non-crystalline HfOF<sub>2</sub>, reaction Hf* + 4 F* + 2 C2H6(g) → Hf vacancy + HfF2(C2H5)2(g) + 2 HF(g) at a top Hf atom (originally bonded to 6 F), 1.39 nm² supercell by RPBE//r²SCAN+rVV10 (remark: r2SCAN+rVV10 missed its lab check on which materials etch; one site of one small amorphous model) -> overall reaction energy per atom removed 5.59 eV
YF<sub>3</sub>(010), reaction Y* + 3 F* + 2 HBr(g) → Y vacancy + YFBr2(g) + 2 HF(g) at a top Y atom (originally bonded to 8 F), 1.66 nm² supercell by r²SCAN+rVV10 (remark: this method missed its lab check on which materials etch) -> overall reaction energy per atom removed 6.50 eV
sixfold-coordinated site on ScF<sub>3</sub>(100), reaction Sc* + 3 F* + HI(g) → Sc vacancy + ScF2I(g) + HF(g) at a top Sc atom (originally bonded to 6 F), 1.62 nm² supercell by ωB97M-V//r²SCAN+rVV10 (remark: r2SCAN+rVV10 missed its lab check on which materials etch; includes a rearrangement of the surface; the vacancy's form may be peculiar to r2SCAN+rVV10) -> overall reaction energy per atom removed 4.77 eV
GaF<sub>3</sub>(01-12) slab at its fivefold-coordinated site, reaction Ga* + 3 F* + 2 Zn(C2H5)2(g) → Ga vacancy + GaF(C2H5)2(g) + 2 ZnF(C2H5)(g) at a top Ga atom (originally bonded to 5 F), 2.01 nm² supercell by rev-vdW-DF2//r²SCAN+rVV10 (remark: r2SCAN+rVV10 missed its lab check on which materials etch) -> overall reaction energy per atom removed 2.78 eV
NiF<sub>2</sub>(s) in P42/mnm, etch reaction NiF2(s) + pyridine(g) → NiF2(py)(g) (py = pyridine) by rev-vdW-DF2//r²SCAN+rVV10 (remark: only r2SCAN+rVV10 has a lab check's verdict) -> overall reaction energy per atom removed 1.19 eV
NiCl<sub>2</sub>(10-14) slab with one more NiCl<sub>2</sub> unit, reaction Ni* + 2 Cl* + DME(g) → NiCl2(DME)(g) (DME = 1,2-dimethoxyethane) at the added Ni atom (originally bonded to 4 Cl), 1.44 nm² supercell by RPBE//r²SCAN+rVV10 (remark: not checked against measurements; its electronic state is in doubt) -> overall reaction energy per atom removed -0.13 eV
CdF<sub>2</sub>(111), reaction Cd* + 2 F* + Hacac(g) → Cd vacancy + CdF(acac)(g) + HF(g) at a top Cd atom (originally bonded to 7 F), 1.50 nm² supercell by ωB97M-V//r²SCAN+rVV10 (remark: r2SCAN+rVV10 missed its lab check on which materials etch) -> overall reaction energy per atom removed 4.28 eV
PbF<sub>2</sub>(s) in Fm-3m, etch reaction PbF2(s) + C2H6(g) → PbF(C2H5)(g) + HF(g) by rev-vdW-DF2//r²SCAN+rVV10 (remark: only r2SCAN+rVV10 has a lab check's verdict) -> overall reaction energy per atom removed 3.90 eV
InF<sub>3</sub>(s) in R-3c, etch reaction InF3(s) + 2 CH3SH(g) → InF(SCH3)2(g) + 2 HF(g) by RPBE//r²SCAN+rVV10 (remark: only r2SCAN+rVV10 has a lab check's verdict) -> overall reaction energy per atom removed 1.24 eV
Fe<sub>2</sub>O<sub>3</sub>(s) in R-3c, etch reaction 1/2 Fe2O3(s) + 3 Hhfac(g) → Fe(hfac)3(g) + 1.5 H2O(g) by RPBE//r²SCAN+rVV10 (remark: only r2SCAN+rVV10 has a lab check's verdict; another spin state is close in energy) -> overall reaction energy per atom removed -0.17 eV
fluorinated (111) surface of cubic bixbyite Y<sub>2</sub>O<sub>3</sub>, 3.1 F atoms/nm², reaction Y* + 3 F* + 2 HI(g) → Y vacancy + YFI2(g) + 2 HF(g) at a top Y atom (originally bonded to 3 O and 3 F), 1.94 nm² supercell by HSE06-D3(BJ)//r²SCAN+rVV10 (remark: r2SCAN+rVV10 missed its lab check on which materials etch) -> overall reaction energy per atom removed 8.47 eV
BaF<sub>2</sub>(111), reaction Ba* + 2 F* + 2 SiI4(g) → Ba vacancy + BaI2(g) + 2 SiFI3(g) at a top Ba atom (originally bonded to 7 F), 1.48 nm² supercell by HSE06-D3(BJ)//r²SCAN+rVV10 (remark: r2SCAN+rVV10 missed its lab check on which materials etch) -> overall reaction energy per atom removed 4.21 eV
AlF<sub>3</sub>(s) in R-3c, etch reaction AlF3(s) + 2 CH3COOH(g) → AlF(CH3COO)2(g) + 2 HF(g) by RPBE//r²SCAN+rVV10 (remark: only r2SCAN+rVV10 has a lab check's verdict) -> overall reaction energy per atom removed 1.73 eV
F-covered monoclinic ZrO<sub>2</sub>(-111), 18.0 F atoms/nm², reaction Zr* + 4 F* + 2 HNMe2(g) → Zr vacancy + ZrF2(NMe2)2(g) + 2 HF(g) at a top Zr atom (originally bonded to 6 F; already out on the surface, 6.4 Å from its lattice site), after surface restructuring, in a cell of 1.33 nm² by RPBE//r²SCAN+rVV10 (remark: r2SCAN+rVV10 missed its lab check on which materials etch; the surface has many rebuilt forms, and lower ones may exist; the surface is metastable, as it has a lower form) -> overall reaction energy per atom removed 3.38 eV
HfF<sub>4</sub>(100), reaction Hf* + 4 F* + 4 CH3SH(g) → Hf vacancy + Hf(SCH3)4(g) + 4 HF(g) at a top Hf atom (originally bonded to 6 F), 1.52 nm² supercell by RPBE//r²SCAN+rVV10 (remark: r2SCAN+rVV10 missed its lab check on which materials etch) -> overall reaction energy per atom removed 4.78 eV
SrF<sub>2</sub>(111), reaction Sr* + 2 F* + 2 NH3(g) → Sr vacancy + Sr(NH2)2(g) + 2 HF(g) at a top Sr atom (originally bonded to 7 F), 1.29 nm² supercell by rev-vdW-DF2//r²SCAN+rVV10 (remark: r2SCAN+rVV10 missed its lab check on which materials etch) -> overall reaction energy per atom removed 9.53 eV